Formula; Symmetry; Case; Functional; Remark; Result
In₂AlNSb₂; #119; -3% (001) biaxial strain, out-of-plane dimension fixed; LAK; -; "density of states within about 0.2 eV of the Fermi level 0.192 states/eV per atom; energy relative to the unstrained cell 23.49 meV/atom; mean in-plane stress, positive in tension -4.596 GPa"
Mo₂Re₂ZnAl; #8; -; revPBE; -; density of states within about 0.2 eV of the Fermi level 0.555 states/eV per atom
Au2CuIn; Pmm2; on the lattice of Au2AgIn; GGA-PBEsol; -; "density of states within about 0.2 eV of the Fermi level 0.294 states/eV per atom; mean Fermi velocity 10.36 10⁵ m/s"
Mg₂PdZn; #123; -3% [110] uniaxial strain; r²SCAN; -; density of states within about 0.2 eV of the Fermi level 0.305 states/eV per atom
CrNbS₄; #65; -; GGA-PBEsol; -; "density of states within about 0.2 eV of the Fermi level 0.507 states/eV per atom; spin polarisation near the Fermi level 25.02 %"
TiN; Fm-3m; on the lattice of ScN; rSCAN; -; "density of states within about 0.2 eV of the Fermi level 0.529 states/eV per atom; mean Fermi velocity 5.932 10⁵ m/s; largest spin moment on one atom 0.000 μB"
delta-hafnium nitride; -; -; r2SCAN+rVV10; -; "density of states within about 0.2 eV of the Fermi level 0.293 states/eV per atom; mean Fermi velocity 11.27 10⁵ m/s"
NiHI; #194; -; r²SCAN; doubtful; density of states within about 0.2 eV of the Fermi level 0.432 states/eV per atom
CoPt₂RuSi₄; #6; at 3 GPa; r²SCAN; -; "density of states within about 0.2 eV of the Fermi level 0.179 states/eV per atom; spin polarisation near the Fermi level 21.97 %; largest spin moment on one atom 0.254 μB"
CoCuSi2; Pmn21; on the lattice of CoCuGe2; GGA-PBEsol; -; density of states within about 0.2 eV of the Fermi level 0.471 states/eV per atom
B2 YAu; Pm-3m; -; GGA-PBEsol; -; "density of states within about 0.2 eV of the Fermi level 0.604 states/eV per atom; mean Fermi velocity 6.070 10⁵ m/s"
Sb₂RuCoO₆; #99; at 4 GPa; LDA+U; -; density of states within about 0.2 eV of the Fermi level 0.374 states/eV per atom
WVS₄; -; two-dimensional (2D) nanosheet, under an in-plane biaxial strain of +2.4%; r²SCAN; -; "density of states within about 0.2 eV of the Fermi level 0.414 states/eV per atom; energy relative to the unstrained cell 16.76 meV/atom; mean in-plane stress, positive in tension 3.616 N/m"
Fe4CoPtNi4; Pm; +4.5% biaxial strain in the (001) plane; GGA-PBE; -; "density of states within about 0.2 eV of the Fermi level 0.982 states/eV per atom; spin polarisation near the Fermi level -63.58 %; largest spin moment on one atom 2.888 μB; energy relative to the unstrained cell 48.21 meV/atom; mean in-plane stress, positive in tension 12.58 GPa"
CuGaO₂ (copper gallium oxide); #36; -; GGA-PBE; doubtful; density of states within about 0.2 eV of the Fermi level 0.105 states/eV per atom
Cd2AgIn; F-43m; -; r²SCAN; -; "density of states within about 0.2 eV of the Fermi level 0.351 states/eV per atom; mean Fermi velocity 13.53 10⁵ m/s"